amorphous indium-zinc oxide (2:1 In:Zn), In atom (neighbours O at 2.09, 2.14, 2.21 and 2.23 Å; H at 2.14 Å; nearest metal In at 3.17 Å; 1.76 Å from the defect) at an O vacancy with one H 3.1 Å away (charge 0; as H on metal; the missing O was bonded to 3 In and 1 Zn; the metals nearest to the vacant site are In at 1.8 Å, In at 2.2 Å, In at 2.2 Å, In at 3.4 Å and In at 3.5 Å) by HSE06 on r²SCAN geometries (remark: not checked against measurements; a learned potential made the glass; the structure isn't a minimum in HSE06; this method's Ga and In couplings were 30 to 70% too small in two measured radicals; the isotropic part lacks core polarization; this form is never the stable one in HSE06) → isotropic hyperfine parameter a for In-115 1346 MHz, principal hyperfine parameter Aii of ¹¹⁵In (smallest in magnitude) 1288 MHz, ¹¹⁵In hyperfine coupling tensor principal component (intermediate in magnitude) 1292 MHz, principal hyperfine parameter Aii of ¹¹⁵In (largest in magnitude) 1460 MHz
a-InGaZnO4 at a low density of 4.75 g/cm³, In atom (neighbours O at 2.05, 2.15 and 2.18 Å; nearest metal Zn at 2.98 Å; 2.11 Å from the defect) with the most spin in its sphere at an O vacancy holding one H (charge 0; as H on metal; the missing O was bonded to 2 In and 1 Zn; nearest metals In at 2.1 Å, Zn at 2.5 Å, In at 2.5 Å, Zn at 2.6 Å and Zn at 3.7 Å) by LAK on r²SCAN geometries (remark: not checked against measurements; a learned potential made the glass; the isotropic part lacks core polarization; this form is never the stable one in HSE06) → isotropic hyperfine parameter a for In-115 7622 MHz, principal hyperfine parameter Aii of ¹¹⁵In (smallest in magnitude) 7520 MHz, ¹¹⁵In hyperfine coupling tensor principal component (intermediate in magnitude) 7523 MHz, principal hyperfine parameter Aii of ¹¹⁵In (largest in magnitude) 7825 MHz
amorphous InGaZnO_x (In/Ga/Zn molar ratio 10/1/1), In atom (neighbours O at 2.05, 2.20 and 2.20 Å; nearest metal Zn at 2.90 Å; 2.78 Å from the defect) with the most spin in its sphere at an O vacancy holding one H (charge 0; as H on metal; the missing O was bonded to 3 In and 1 Ga; nearest metals Ga at 1.8 Å, In at 2.3 Å, In at 2.5 Å, In at 2.8 Å and In at 3.5 Å) by LAK on r²SCAN geometries (remark: not checked against measurements; a learned potential made the glass; it may ionize in a larger cell; the isotropic part lacks core polarization; this form is never the stable one in HSE06) → isotropic hyperfine parameter a for In-115 7065 MHz, principal hyperfine parameter Aii of ¹¹⁵In (smallest in magnitude) 6966 MHz, ¹¹⁵In hyperfine coupling tensor principal component (intermediate in magnitude) 6968 MHz, principal hyperfine parameter Aii of ¹¹⁵In (largest in magnitude) 7263 MHz
amorphous InGaZnO_x (In/Ga/Zn molar ratio 2/1/3), In atom (neighbours O at 2.12, 2.17, 2.17, 2.23, 2.32 and 2.53 Å; nearest metal In at 3.26 Å; 5.07 Å from the defect) at an O vacancy holding one H (charge 0; as H on metal; the missing O was bonded to 1 In and 2 Zn; nearest metals Zn at 1.9 Å, In at 2.2 Å, Zn at 2.2 Å, In at 2.8 Å and Zn at 3.1 Å) by LAK on r²SCAN geometries (remark: not checked against measurements; a learned potential made the glass; it may ionize in a larger cell; the isotropic part lacks core polarization; this form is never the stable one in HSE06) → isotropic hyperfine parameter a for In-115 61.0 MHz, principal hyperfine parameter Aii of ¹¹⁵In (smallest in magnitude) 60.0 MHz, ¹¹⁵In hyperfine coupling tensor principal component (intermediate in magnitude) 60.0 MHz, principal hyperfine parameter Aii of ¹¹⁵In (largest in magnitude) 62.0 MHz